Computed values

Task: estimate the RPBE on rescaled PBEsol geometries result for the type A step (close-packed edge, {100}-type riser) between (111) terraces of cubic Pt (Fm-3m) (no reconstruction, monolayer-high, from the (223) vicinal surface with 11.2 Å wide terraces) (remark: the same calculation in r2SCAN+rVV10 missed its lab check).
Answer: step energy per repeat unit along the edge 262 meV and step energy per unit length 92.7 meV/Å

Task: estimate the GGA-PBEsol result for the open step along [11-2] on the N-ended (111) surface of TiN (Fm-3m) (unreconstructed, one layer high, from the vicinal (243) surface with terraces 8.9 Å wide, second lowest-energy edge termination in PBEsol at midway chemical potentials, whose least coordinated atom is N with 2 neighbours, stoichiometric) (remark: the same calculation in r2SCAN+rVV10 missed its lab check; may include a rearrangement that the flat terrace's cell can't make; the unreconstructed terrace may be unstable against steps).
Answer: step energy per repeat unit along the edge 960 meV and step energy per unit length 186.1 meV/Å

Task: estimate the r²SCAN+rVV10 on rescaled PBEsol geometries result for the step edge parallel to [-12-10] (vicinal tilt toward (0001)) between (10-11) terraces of hexagonal Co (P63/mmc) (monolayer-high step on the unreconstructed (10-12) vicinal surface, 5.5 Å wide terraces with closely spaced top two planes, PBEsol minimum-energy edge termination with 7-fold coordinated Co as its least coordinated atom) (remark: this method missed its lab check; depends on the convention for the terraces' area, here their perpendicular projection).
Answer: step energy per repeat unit along the edge 232 meV and step energy per unit length 93.9 meV/Å

Task: estimate the GGA-PBEsol result for the ledge along [1-12] on the (110)-oriented surface of cubic Ir (Fm-3m) (no reconstruction, monolayer-high, from the (7 5 -1) vicinal surface with 6.6 Å wide terraces) (remark: the same calculation in r2SCAN+rVV10 missed its lab check).
Answer: step energy per repeat unit along the edge 264 meV and step energy per unit length 56.2 meV/Å